Relaxed structures from a DFT study of N on As's site at the Ga core of the 90° Shockley partial in GaAs (F-43m)

They can include metastable forms and reference structures, such as a clean host or a free molecule. Learned potentials proposed many of the starting structures, and made any amorphous part.

The defect in the dipole's cell (As287Ga288N, charge +2), relaxed in r2SCAN:
576
Lattice="19.6274 -19.6999 0.0151 21.968 19.6999 -0.0305 0 0 16.0337" pbc="T T T"
As 10.981 -10.255 0.019
As 17.972 -10.25 0.007
Ga 20.291 -9.435 0.005
As 20.327 -6.977 0.011
As 27.204 -6.995 0.001
Ga 22.645 -6.158 0.007
Ga 29.508 -6.204 0.021
Ga 8.592 -6.117 0.003
Ga 15.706 -6.145 0.005
As 15.832 -3.686 0.003
As 22.764 -3.698 0.008
As 29.564 -3.747 0.014
Ga 18.193 -2.87 0.008
Ga 25.083 -2.866 -0.002
As 3.525 -0.399 0.007
As 18.517 -0.425 0.006
Ga 7.934 0.507 0.039
As 35.453 2.827 -0.001
As 21.131 2.867 0.003
As 14.319 3.007 -0.006
Ga 23.466 3.706 -0.002
Ga 37.766 3.712 -0.02
Ga 16.617 3.755 0.003
As 30.601 6.103 0.029
As 16.705 6.187 0.013
As 23.579 6.162 0
Ga 12.141 7.001 -0.001
Ga 19.004 6.992 0.003
Ga 25.91 6.975 0.001
Ga 32.939 6.954 -0.003
As 12.137 9.424 -0.005
As 19.025 9.438 0.003
As 25.948 9.439 -0.004
Ga 14.436 10.211 0.033
Ga 21.324 10.267 -0.007
Ga 28.273 10.258 0.005
As 21.289 12.724 -0.014
As 28.249 12.729 -0.012
Ga 16.693 13.465 -0.009
Ga 23.593 13.549 -0.019
Ga 18.854 16.798 -0.027
Ga 30.587 3.617 0.085
As 14.408 12.648 0.071
Ga 31.875 -3.018 0.216
Ga 13.887 0.622 0.308
As 32.431 -0.627 0.724
Ga 11.674 0.617 1.414
As 34.727 -0.616 1.735
As 12.259 -3.589 1.883
Ga 24.319 0.423 1.938
Ga 39.295 0.434 1.945
As 10.968 2.935 1.939
Ga 6.488 3.771 1.926
As 21.993 19.281 1.94
As 17.015 -16.813 1.992
Ga 19.325 -15.984 1.986
As 19.185 -13.534 1.999
As 26.057 -13.5 1.98
Ga 14.477 -12.746 2.013
Ga 21.488 -12.716 1.997
As 14.47 -10.264 2.01
As 21.449 -10.264 2.001
As 28.311 -10.246 1.994
Ga 23.756 -9.459 1.992
Ga 30.62 -9.498 2.009
Ga 9.813 -9.39 2.024
Ga 16.805 -9.435 2.016
As 30.61 -7.075 2.013
As 16.842 -6.966 2.024
As 23.778 -7.002 2.002
As 9.826 -6.892 2.008
Ga 19.181 -6.155 2.017
Ga 26.077 -6.179 2.003
Ga 12.183 -6.071 1.954
As 5.035 -3.664 2.013
As 19.305 -3.694 2.026
As 26.166 -3.722 2.002
Ga 35.11 -3.035 2.005
Ga 21.645 -2.866 2.011
Ga 28.47 -2.935 2.015
Ga 7.352 -2.787 2.042
Ga 14.699 -2.813 1.992
As 28.787 -0.477 1.951
As 21.961 -0.415 1.993
Ga 4.662 0.436 2.031
Ga 17.506 0.416 2.045
As 4.25 2.876 1.978
As 17.697 2.872 2.009
As 24.627 2.87 1.993
Ga 34.164 3.574 2.007
Ga 20.007 3.7 2.007
Ga 27.003 3.667 2
Ga 13.21 3.836 1.992
As 27.085 6.138 2
As 34.105 6.075 1.993
As 13.274 6.249 2.015
As 20.124 6.154 2.007
Ga 29.434 6.941 2.038
Ga 8.709 7.031 1.956
Ga 15.58 6.993 2.02
Ga 22.434 6.987 2.004
As 15.587 9.425 2.031
As 22.473 9.446 2
As 29.461 9.432 2.01
Ga 17.878 10.244 2.01
Ga 24.787 10.271 1.998
As 17.839 12.691 2.006
As 24.765 12.735 1.99
Ga 20.124 13.527 1.992
Ga 27.082 13.57 1.995
As 20.017 15.982 1.975
Ga 22.298 16.822 1.965
Ga 32.896 -6.299 2.118
As 15.217 -0.401 2.082
As 7.047 -0.324 2.146
As 31.712 2.771 2.138
As 32.858 -3.869 2.241
Ga 31.033 0.396 2.454
As 11.783 -0.379 3.691
Ga 11.185 -2.766 3.928
As 38.092 -0.426 3.892
Ga 27.64 0.401 3.906
Ga 35.703 0.417 3.869
Ga 9.845 3.828 3.948
As 9.85 6.251 3.95
As 20.454 -16.823 4.004
Ga 22.737 -15.984 4.006
As 15.688 -13.542 4.01
As 22.625 -13.541 4.006
Ga 18.012 -12.721 4.007
Ga 24.912 -12.72 4.003
As 10.979 -10.258 4.023
As 17.98 -10.262 4.012
As 24.874 -10.28 4.008
Ga 27.164 -9.472 4.003
Ga 13.306 -9.394 4.007
Ga 20.3 -9.445 4.01
As 20.332 -6.988 4.015
As 27.161 -7.042 4.01
As 13.326 -6.905 3.993
Ga 29.47 -6.332 4.016
Ga 22.651 -6.176 4.011
Ga 15.683 -6.113 4.027
Ga 8.669 -6.006 4.02
As 29.461 -3.919 4.004
As 36.245 -3.765 4.027
As 22.762 -3.715 4.01
As 15.78 -3.644 4.045
As 8.697 -3.491 4.017
Ga 3.785 -2.877 4.002
Ga 25.074 -2.882 4.004
Ga 18.163 -2.85 4.029
As 3.448 -0.421 3.973
As 25.338 -0.427 3.98
Ga 1.131 0.424 3.967
Ga 20.866 0.419 4.034
As 28.145 2.826 4.026
As 14.281 2.872 3.974
As 21.134 2.871 4.013
As 35.438 2.861 3.989
As 7.57 3.01 3.981
Ga 16.577 3.689 4.015
Ga 23.473 3.701 4.001
Ga 37.784 3.701 3.968
As 16.681 6.141 4.02
As 23.59 6.162 4.003
Ga 32.94 6.945 4.005
Ga 12.141 7.031 4.014
Ga 18.982 6.963 4.011
Ga 25.922 6.984 4.002
As 19.013 9.414 4.009
As 12.134 9.453 4.016
As 25.967 9.456 3.998
Ga 14.445 10.201 4.043
Ga 21.311 10.25 4.005
Ga 28.297 10.297 4.006
As 21.275 12.706 3.996
As 28.306 12.785 3.992
Ga 16.695 13.484 4.018
Ga 23.574 13.532 3.99
As 23.46 15.988 3.975
Ga 18.86 16.821 3.971
As 18.515 -0.406 4.093
Ga 14.075 0.401 4.077
Ga 30.569 3.61 4.131
As 30.595 6.097 4.07
As 14.429 12.628 4.081
Ga 31.671 -3.043 4.245
Ga 8.083 0.627 4.245
As 31.151 -0.64 4.772
Ga 10.303 0.611 5.326
As 28.848 -0.625 5.765
As 34.784 -0.48 5.917
Ga 39.251 0.421 5.913
As 10.931 2.929 5.914
As 21.974 19.285 5.935
As 16.986 -16.822 6.014
Ga 19.303 -15.994 6.021
As 19.172 -13.542 6.019
As 26.053 -13.502 6.023
Ga 14.514 -12.703 6.015
Ga 21.477 -12.723 6.016
As 21.439 -10.271 6.021
As 28.313 -10.252 6.007
As 14.488 -10.233 6.008
Ga 23.747 -9.469 6.024
Ga 30.614 -9.477 6.035
Ga 9.813 -9.393 6.027
Ga 16.82 -9.425 6.014
As 30.608 -7.05 6.042
As 16.855 -6.965 6.016
As 23.764 -7.015 6.023
As 9.823 -6.896 6.025
Ga 19.19 -6.154 6.018
Ga 26.063 -6.209 6.019
Ga 12.172 -6.06 6.014
As 26.128 -3.762 6.017
As 5 -3.699 5.999
As 19.314 -3.698 6.021
As 12.227 -3.571 6.018
Ga 28.427 -3.031 5.99
Ga 21.653 -2.871 6.015
Ga 35.085 -2.944 6.014
Ga 7.3 -2.809 5.994
As 6.737 -0.396 6.022
As 21.972 -0.422 6.032
Ga 4.461 0.425 6.01
Ga 24.295 0.434 6.006
As 4.24 2.882 6.002
As 17.669 2.867 6.035
As 24.609 2.879 6.013
Ga 13.22 3.724 5.981
Ga 19.996 3.686 6.019
Ga 26.97 3.695 6.003
Ga 34.244 3.69 6.03
Ga 6.492 3.768 6.042
As 20.116 6.144 6.017
As 13.256 6.168 5.999
As 27.073 6.157 6.013
As 34.159 6.153 6.005
Ga 8.712 7.017 5.968
Ga 15.555 6.964 6.024
Ga 22.43 6.973 6.008
Ga 29.418 6.969 6.046
As 15.577 9.403 6.043
As 22.467 9.432 6.007
As 29.455 9.449 6.018
Ga 17.872 10.221 6.014
Ga 24.782 10.253 6.002
As 17.843 12.666 6.01
As 24.75 12.714 5.993
Ga 20.12 13.528 5.998
Ga 27.064 13.543 5.987
As 20.009 15.986 5.983
Ga 22.289 16.825 5.978
Ga 32.904 -6.289 6.095
Ga 14.639 -2.786 6.071
Ga 17.321 0.422 6.094
As 31.915 2.825 6.148
As 32.872 -3.856 6.173
As 14.927 -0.336 6.228
Ga 32.555 0.442 6.455
As 10.167 -0.394 7.627
Ga 10.813 -2.779 7.917
As 25.501 -0.424 7.945
Ga 27.896 0.416 7.9
Ga 35.934 0.39 7.874
Ga 9.854 3.791 7.913
As 20.479 -16.819 8.035
Ga 22.78 -15.982 8.038
As 15.685 -13.532 8.023
As 22.632 -13.538 8.027
Ga 18.005 -12.709 8.023
Ga 24.926 -12.733 8.04
As 10.982 -10.254 8.031
As 17.972 -10.25 8.024
As 24.895 -10.277 8.036
Ga 13.314 -9.415 8.017
Ga 20.291 -9.435 8.022
Ga 27.186 -9.445 8.014
As 20.327 -6.977 8.027
As 27.205 -6.998 8.024
As 13.351 -6.937 8
Ga 22.645 -6.158 8.022
Ga 29.508 -6.205 8.041
Ga 8.587 -6.113 8.03
Ga 15.703 -6.142 8.025
As 36.231 -3.796 8.002
As 15.824 -3.684 8.029
As 22.765 -3.698 8.023
As 29.565 -3.748 8.033
As 8.496 -3.643 8.023
Ga 3.806 -2.872 8.011
Ga 18.186 -2.871 8.031
Ga 25.084 -2.866 8.015
As 3.415 -0.422 8.032
As 38.232 -0.438 7.953
Ga 1.082 0.42 8.012
Ga 20.835 0.416 8.02
Ga 7.892 0.451 7.968
As 35.453 2.826 8.014
As 21.127 2.865 8.024
As 28.183 2.855 7.983
As 14.3 3.007 8.046
Ga 23.463 3.704 8.017
Ga 37.764 3.71 7.996
Ga 16.602 3.75 8.039
As 30.602 6.104 8.044
As 9.837 6.217 7.968
As 16.697 6.182 8.032
As 23.577 6.159 8.017
Ga 12.134 6.987 7.993
Ga 18.997 6.986 8.022
Ga 25.908 6.972 8.019
Ga 32.94 6.955 8.011
As 12.135 9.414 8.008
As 19.019 9.432 8.023
As 25.945 9.435 8.012
Ga 14.432 10.206 8.046
Ga 21.317 10.26 8.011
Ga 28.27 10.255 8.022
As 21.28 12.715 8.005
As 28.245 12.724 8.001
Ga 16.691 13.462 8.007
Ga 23.582 13.537 7.998
As 23.472 15.994 7.985
Ga 18.852 16.797 7.99
As 18.502 -0.424 8.051
As 7.62 2.905 8.074
Ga 30.588 3.617 8.099
As 14.406 12.644 8.088
Ga 31.876 -3.019 8.233
Ga 13.875 0.62 8.307
As 32.434 -0.628 8.739
Ga 11.591 0.673 9.268
As 34.729 -0.62 9.752
As 12.225 -3.547 9.891
As 10.869 2.939 9.942
As 16.99 -16.818 10.019
Ga 19.291 -15.982 10.019
As 19.174 -13.532 10.024
Ga 14.473 -12.746 10.028
Ga 21.475 -12.71 10.025
As 14.468 -10.263 10.025
As 21.442 -10.259 10.023
As 28.311 -10.264 10.016
Ga 30.618 -9.512 10.024
Ga 9.817 -9.399 10.039
Ga 16.803 -9.435 10.031
Ga 23.744 -9.438 10.021
As 30.608 -7.087 10.03
As 16.842 -6.967 10.04
As 23.773 -6.987 10.024
As 9.83 -6.903 10.019
Ga 19.18 -6.156 10.033
Ga 26.076 -6.176 10.022
Ga 12.175 -6.045 9.971
As 5.028 -3.656 10.029
As 19.305 -3.696 10.042
As 26.168 -3.72 10.019
Ga 35.108 -3.04 10.023
Ga 21.644 -2.865 10.026
Ga 28.472 -2.935 10.032
Ga 14.671 -2.822 10.014
As 28.79 -0.477 9.967
As 21.963 -0.416 10.012
Ga 4.534 0.446 10.021
Ga 24.321 0.423 9.956
Ga 39.271 0.428 9.979
As 17.689 2.867 10.035
As 24.63 2.87 10.009
Ga 34.159 3.573 10.021
Ga 20.005 3.695 10.03
Ga 27.006 3.667 10.016
Ga 13.142 3.828 10.032
As 20.121 6.15 10.025
As 27.086 6.137 10.017
As 34.103 6.074 10.007
As 13.251 6.236 10.024
Ga 8.704 7.011 9.977
Ga 15.564 6.981 10.036
Ga 22.433 6.985 10.022
As 15.573 9.413 10.048
As 22.472 9.444 10.017
As 29.462 9.43 10.026
Ga 17.867 10.235 10.029
Ga 24.788 10.271 10.014
As 17.831 12.682 10.024
As 24.765 12.736 10.005
Ga 20.116 13.519 10.011
Ga 27.084 13.57 10.005
As 20.007 15.973 9.995
Ga 22.285 16.813 9.987
As 21.961 19.27 9.986
As 26.079 -13.573 10.053
Ga 32.892 -6.306 10.135
Ga 7.353 -2.803 10.087
As 15.136 -0.402 10.123
As 6.939 -0.294 10.081
Ga 17.453 0.415 10.082
As 4.323 2.896 10.057
Ga 29.435 6.939 10.055
As 31.71 2.771 10.152
Ga 6.645 3.675 10.243
As 32.856 -3.875 10.258
Ga 31.035 0.395 10.469
As 11.531 -0.328 11.7
As 38.076 -0.435 11.922
Ga 27.644 0.403 11.921
Ga 35.692 0.414 11.891
Ga 9.537 3.659 11.915
As 20.441 -16.825 12.022
Ga 22.718 -15.986 12.02
As 15.679 -13.543 12.027
As 22.627 -13.538 12.023
Ga 18 -12.717 12.026
Ga 24.916 -12.707 12.015
As 10.981 -10.264 12.038
As 17.974 -10.26 12.029
As 24.869 -10.271 12.024
Ga 27.163 -9.475 12.018
Ga 13.305 -9.394 12.02
Ga 20.291 -9.441 12.027
As 20.33 -6.985 12.031
As 27.161 -7.045 12.026
As 13.326 -6.902 12.001
Ga 29.47 -6.335 12.031
Ga 22.644 -6.162 12.028
Ga 15.684 -6.116 12.043
Ga 8.668 -6.05 12.03
As 29.461 -3.921 12.02
As 36.235 -3.779 12.046
As 22.762 -3.706 12.026
As 8.711 -3.532 12.018
Ga 3.786 -2.882 12.022
Ga 18.161 -2.855 12.044
Ga 25.076 -2.879 12.02
Ga 11.156 -2.765 11.959
As 3.443 -0.432 12.011
As 25.344 -0.426 11.995
Ga 1.119 0.423 12.001
Ga 20.86 0.417 12.047
Ga 7.51 1.075 12.005
As 28.147 2.827 12.043
As 14.245 2.875 11.992
As 21.141 2.868 12.028
As 35.422 2.857 12.008
N 7.582 3.024 11.983
Ga 16.565 3.686 12.034
Ga 23.478 3.7 12.017
Ga 37.761 3.7 11.988
As 9.78 6.122 11.969
As 16.671 6.137 12.037
As 23.591 6.162 12.02
Ga 32.941 6.94 12.021
Ga 12.089 6.955 12.023
Ga 18.978 6.959 12.028
Ga 25.923 6.983 12.018
As 12.099 9.395 12.031
As 19.01 9.41 12.026
As 25.967 9.455 12.015
Ga 21.31 10.248 12.022
Ga 28.297 10.29 12.022
As 21.275 12.704 12.014
As 28.301 12.78 12.006
Ga 16.681 13.467 12.035
Ga 23.576 13.529 12.007
As 23.46 15.984 11.994
Ga 18.85 16.811 11.992
As 15.777 -3.648 12.057
As 18.501 -0.411 12.107
Ga 13.954 0.417 12.093
Ga 30.57 3.609 12.148
As 30.596 6.096 12.087
Ga 14.416 10.166 12.058
As 14.412 12.601 12.097
Ga 31.67 -3.045 12.262
As 31.152 -0.641 12.788
Ga 6.66 3.684 13.722
As 28.849 -0.625 13.781
Ga 10.866 0.636 13.79
As 34.777 -0.483 13.938
Ga 39.249 0.419 13.934
As 4.339 2.901 13.943
As 10.849 3.023 13.922
As 16.971 -16.825 14.026
Ga 19.281 -15.993 14.027
As 26.084 -13.568 13.975
As 19.165 -13.54 14.031
Ga 14.51 -12.704 14.032
Ga 21.47 -12.719 14.024
As 21.434 -10.267 14.033
As 28.314 -10.26 14.019
As 14.486 -10.236 14.021
Ga 30.613 -9.485 14.05
Ga 9.817 -9.406 14.044
Ga 16.818 -9.426 14.032
Ga 23.736 -9.449 14.029
As 16.856 -6.967 14.032
As 23.759 -7.001 14.035
As 9.828 -6.91 14.04
Ga 19.191 -6.155 14.035
Ga 26.062 -6.205 14.032
Ga 12.177 -6.075 14.026
As 26.128 -3.759 14.033
As 5.041 -3.654 14.014
As 19.317 -3.7 14.034
As 12.233 -3.581 14.025
Ga 28.427 -3.03 14.006
Ga 21.654 -2.87 14.032
Ga 35.081 -2.947 14.032
Ga 7.366 -2.792 13.958
As 21.978 -0.422 14.04
As 6.94 -0.277 13.97
Ga 24.3 0.435 14.018
Ga 4.538 0.452 13.991
As 17.677 2.864 14.04
As 24.613 2.88 14.029
Ga 20.004 3.688 14.03
Ga 26.972 3.695 14.02
Ga 13.216 3.766 13.986
As 20.12 6.147 14.031
As 13.247 6.192 14.022
As 27.075 6.157 14.03
As 34.156 6.152 14.025
Ga 8.711 7.01 13.977
Ga 15.559 6.968 14.041
Ga 22.436 6.979 14.024
As 22.475 9.441 14.023
As 29.455 9.447 14.035
Ga 17.87 10.221 14.029
Ga 24.793 10.267 14.019
As 17.841 12.665 14.027
As 24.77 12.735 14.009
Ga 20.12 13.527 14.015
Ga 27.089 13.569 14.007
As 20.011 15.985 14
Ga 22.293 16.823 13.997
As 21.978 19.281 13.966
As 30.606 -7.057 14.057
Ga 32.901 -6.294 14.11
Ga 14.643 -2.788 14.083
Ga 17.3 0.422 14.098
Ga 34.239 3.69 14.051
Ga 29.419 6.967 14.064
As 15.572 9.404 14.059
As 32.869 -3.86 14.19
As 14.883 -0.331 14.225
As 31.911 2.824 14.167
Ga 32.551 0.441 14.475
As 10.204 -0.45 15.832
Ga 27.895 0.416 15.917
Ga 35.932 0.391 15.892
As 7.63 2.938 15.91
As 20.494 -16.819 16.003
Ga 22.795 -15.986 15.996
As 15.685 -13.531 16.039
As 22.639 -13.541 16.019
Ga 18.006 -12.709 16.039
Ga 24.931 -12.735 15.996
As 24.897 -10.279 16.012
Ga 13.316 -9.423 16.032
Ga 27.186 -9.441 16.023
As 13.357 -6.949 16.012
As 36.232 -3.794 16.019
As 8.508 -3.644 16.024
Ga 3.833 -2.858 16.03
Ga 10.854 -2.86 15.961
As 25.5 -0.423 15.961
As 38.229 -0.438 15.97
Ga 1.151 0.425 16.005
Ga 20.845 0.418 16.023
As 28.182 2.855 16.002
Ga 9.87 3.809 16.019
As 9.844 6.232 15.989
As 23.494 16.008 15.997
